compound, symmetry, system, functional, remark, result
Rh-for-Al substitution at the Σ5 (310)[001] symmetric tilt grain boundary in RhAl of CsCl type, -, interface area per antisite atom A = 0.84 nm², r²SCAN, not checked against measurements, solute segregation energy to the energetically preferred site from a substitutional site in bulk RhAl (negative if bound) -1.03 eV
Cu on the Al site at the (101)[010] symmetric tilt grain boundary in θ-CuAl₂, -, "Al-site substitution 2.4 Å off the boundary plane, one antisite per 0.92 nm² of boundary", r²SCAN, not checked against measurements; a lower structure of the clean boundary exists, E_seg vs. substitutional solute in bulk CuAl₂ (E_seg < 0: segregation favored) -0.16 eV
clean Ru(0001), -, "C atom (in C6H18N3Si; bonded to 3 H and N; C-N 1.48 Å; one of 5 alike) of reacted SiH(NMe2)3 (split into C6H18N3Si (on Ru) and H (on Ru)), 0.99 nm⁻² coverage", PBEsol ΔSCF on r2SCAN+rVV10 geometries, not checked against measurements; other products may be lower, C 1s XPS chemical shift vs. gas-phase SiH[N(CH3)2]3 (C bonded to 3 H and N) after adding the surface's pre-adsorption work function -0.60 eV
α-AlF₃(011̄2) decorated with a single added AlF₃ unit, -, "ligand transfer F* + SiHCl(CH3)2 → H* + SiFCl(CH3)2, which hands H to the added Al atom (originally bonded to 5 F), simulation cell with a 1.92 nm² cross-section parallel to the surface", rev-vdW-DF2//r2SCAN+rVV10, not checked against measurements, "E_ads before reaction (negative = bound) -0.91 eV; reaction energy from the separated reactants to the separated products 0.23 eV; energy of reaction from the isolated reactants to the adsorbed products, without desorption -0.90 eV; energy to desorb the gaseous product 1.13 eV"
(101)-oriented α-cristobalite SiO₂ with a single-silanol surface concentration of 4.9 × 10¹⁴ cm⁻², -, "C atom (in CH4GaO; bonded to 3 H and Ga) of the adsorbed product of the step O-GaMe2* + H2O → O-GaMe(OH)* + CH4 (earlier: GaMe3 binds at O-H and loses Me as CH4), 0.61 nm⁻² coverage", r2SCAN+rVV10, the product may have lower forms, d_C-H 1.09 Å; d_C-Ga 1.93 Å; vertical position with respect to the top non-H surface atom prior to adsorption 2.2 Å
non-crystalline Ga-Zn oxide of metal composition Ga:Zn = 2:1, -, "Ga atom (neighbours O at 1.85, 1.93, 2.02 and 2.03 Å; H at 1.61 Å; nearest metal Ga at 2.72 Å; 1.61 Å from the defect) at an O vacancy holding one H (charge +1; as H on metal; the missing O was bonded to 3 Ga; nearest metals Ga at 1.9 Å, Ga at 2.4 Å, Ga at 2.6 Å, Ga at 3.0 Å and Zn at 3.3 Å)", HSE06 ΔSCF on r2SCAN geometries, "not checked against measurements; a learned potential made the glass; includes a lasting rearrangement of the glass; without the cell's charged background, about 0.2 eV higher per unit of positive charge", Ga 2p core-level binding energy shift relative to the Ga average in the defect-free film -1.06 eV
"1T-PtSe₂ monolayer, free-standing, with one top-side Se point vacancy and one Co atom", -, -, RPBE on r2SCAN+rVV10 geometries, "not checked against measurements; from below, a trap on the path costs more to leave; assumes that the spin changes freely", "crossing barrier from the upper face to the lower face, with the landed adatom as initial state 1.70 eV; E_b(bottom→top) through the sheet, referenced to the landing site 0.82 eV"
the gas-phase dissociative ionization e⁻ + ZrOI → ZrO⁺ + I + 2 e⁻, -, -, ωB97M-V//ωB97X-D3(BJ), not checked against measurements, 0 K thermochemical limit for the reaction 9.98 eV
InGaZnO₄ (amorphous), -, "O atom (bonded to 1 In, 1 Ga and 1 Zn; to 1 In, 2 Ga and 1 Zn without the defect; 1.29 Å from the defect) at an O vacancy (charge +2; the missing O was bonded to 2 In and 1 Zn; nearest metals In at 2.2 Å, Ga at 2.4 Å, Zn at 2.7 Å, Ga at 3.0 Å and In at 3.0 Å)", HSE06 on r2SCAN geometries, such values missed their lab check; a learned potential made the glass, ¹⁷O quadrupolar coupling constant C_Q 4.74 MHz
a single Ru adatom on Rh(111) under 1.5% of biaxial compression, -, -, RPBE, not checked against measurements, "E_d (hopping, easiest direction) 0.151 eV"
diamond cubic Si, "Fd3̄m, no. 227", "nitrogen substitutional next to a zinc substitutional, minimum-energy configuration at every charge state", HSE, -, "change in defect formation energy at -1.5% volumetric strain under hydrostatic deformation, charge state -1, Fermi level at the VBM -199 meV; change in defect formation energy at +1.5% volumetric strain under hydrostatic deformation, charge state -1, Fermi level at the VBM 168 meV; strain-induced change in formation energy of the defect in charge state -1 with the Fermi level at the valence band maximum, most favourable orientation, (001) biaxial strain of -2% -464 meV; strain-induced change in formation energy of the defect in charge state -1 with the Fermi level at the valence band maximum, most favourable orientation, (001) biaxial strain of +2% 84 meV; formation energy at -1% strain under [110] uniaxial stress relative to the unstrained crystal, charge state -1, energetically most favourable orientation, Fermi level at the valence band maximum -168 meV; formation energy at +1% strain under [110] uniaxial stress relative to the unstrained crystal, charge state -1, energetically most favourable orientation, Fermi level at the valence band maximum 1 meV"
"NO/Ge(100) adsorption system, bare p(2×2) substrate with buckled dimers", -, "not dissociated, surface concentration 0.78E14 cm-2", HSE06-D3//r2SCAN+rVV10, the same calculation in r2SCAN+rVV10 missed its lab check, E_ads (negative for stable adsorption) -0.50 eV
clean Cu(100) vs. amorphous SiO₂ with 4.1 OH/nm², -, "initial uptake of tetrakis(ethylmethylamido)hafnium with no inhibitor, partial pressure of the precursor: 10 Pa", transition-state theory on rev-vdW-DF2//r2SCAN+rVV10 (no better than guessing on published processes), "this method missed its lab check on sticking probabilities; first steps on ideal surfaces, not a film's selectivity; one patch of a glass that a learned potential made; the slab has a lower form; this approach missed its lab check on selectivity; uptake on SiO2 may be too high", decadic logarithm of the uptake rate ratio r(Cu(100))/r(SiO₂) at 150 °C -0.9
dissociative attachment process e + SiH₃I → H + SiH₂I⁻ in the gas phase, -, -, B2GP-PLYP-D3(BJ)//ωB97X-D3(BJ), not checked against measurements, 0 K thermochemical limit for the reaction 1.65 eV
amorphous indium gallium zinc oxide with an atomic ratio of In:Ga:Zn = 1:1:2, -, "O atom (bonded to 2 In, 1 Ga and 1 Zn at 1.81 to 2.35 Å), non-defective cell, melt-quench realization 4", r²SCAN, such values missed their lab check; a learned potential made the glass, ¹⁷O quadrupolar coupling constant C_Q -3.66 MHz; EFG asymmetry parameter η 0.18
gas-phase reaction CH3NHCH2CH2N(CH3)CH3 → CH3N(CH3)CH2CH2NCH2 + H2, -, -, transition-state theory on r2SCAN-D4//PBE0-D3(BJ) with Lindemann falloff, the same calculation in ωB97M-V missed its lab check on main-group rates, log₁₀ of the unimolecular rate constant k_uni (s⁻¹) at 300 °C in 100 Pa of N₂ -11.7